an O vacancy near the interface of amorphous HfO2 on amorphous Al2O3, 4.1 Å into the amorphous HfO2 from interface 1, at a site bonded to 3 Hf / HISS (remark: one site in one model; the glass itself may hold the carrier; the same calculation in HSE06 missed its lab check) / 0/-1 trap level above the valence band edge of amorphous HfO2: 5.61 eV / -1/-2 trap level above the valence band edge of amorphous HfO2: 5.78 eV
m-HfO2, (W_{Hf} + Si_{Hf}) complex, net spin 1 μB at charge -1 and 2 μB at charge -2, in a metastable form at charge -2 / HISS (remark: may be a broken-symmetry spin state; such values missed their lab check) / optical ionization energy (vertical) for electron detrapping from charge -2: 2.07 eV
bare buckled-dimer Ge(100)-p(2×2) surface, band of the N-C stretch of CH3 bonded to N (mixed with the C-C stretch of CH3 bonded to C; the 3rd highest in wavenumber of 3 such; 3 modes per cell) at the reacting site after the step Hf(NEtMe)4 → Hf(NEtMe)3* + NEtMe*, 1.3 nm² cell / rev-vdW-DF2 (remark: not checked against measurements; the product may have lower forms) / IR band intensity per simulation cell (electric field along the surface normal): 14 km/mol
corundum (Al2O3), (V_{O} + Y_{Al}) complex, in its lowest form at each charge / r2SCAN (remark: not checked against measurements) / minimum principal component of the elastic dipole tensor for q = 0 (positive = expansive): 7.9 eV / intermediate principal elastic dipole component, charge 0 (sign convention: positive = expansive): 18.4 eV / elastic dipole tensor, max. principal value (q = 0, > 0 for expansion): 19.6 eV
Si2N2O (space group Cmc21), Bi_{Si} center, net spin 1 μB at charge -2 and 0 μB at charge -3, in a metastable form at charge -2 / DD-r2SCAN (remark: it has rearranged away from the named sites; one charge is never the lowest (negative U); the same atoms are lower as another defect; such values missed their lab check) / optical ionization energy (vertical) for electron detrapping from charge -3: 2.95 eV / vertical optical emission energy, defect to valence band, charge -3 before capture: 5.10 eV
a-In–Ga–Zn–O with cation ratio In:Ga:Zn = 1:1:2, O vacancy with one H 3.4 Å away (charge 0; as H on metal; the missing O was bonded to 1 Ga and 3 Zn; the metals nearest to the vacant site are Zn at 1.8 Å, Ga at 1.8 Å, Zn at 2.9 Å, Zn at 3.4 Å and Zn at 3.4 Å) / HSE06 (remark: not checked against measurements; a learned potential made the glass; a separate and much higher structure than the next lower charge's) / energy of charge state q minus the mean energy of states q−1 and q+1 (q is never stable when positive): 1.79 eV
a-InZnO (In:Zn = 2:1), O atom (bonded to 4 In; to 3 In and 1 Zn without the defect; 3.12 Å from the defect) at interstitial H (charge -1; as H on metal; nearest metals Zn at 1.7 Å, In at 1.9 Å, In at 2.7 Å, In at 3.1 Å and In at 3.2 Å) / r2SCAN (remark: such values missed their lab check; a learned potential made the glass; usually not the lowest form at this charge) / ¹⁷O QCC (C_Q): -2.66 MHz / electric field gradient asymmetry parameter: 0.68
interstitial C near the interface of amorphous HfO2 on amorphous InGaZn4O7, 0.4 Å into the amorphous HfO2 from interface 2, bonded to 3 O at charge +4, bonded to 2 O + 1 Zn at charge +2, Fermi level at the VBM of amorphous InGaZn4O7, against graphite / HSE06 (remark: one site in one model; not checked against measurements) / formation energy of the defect with charge q = +2: -3.18 eV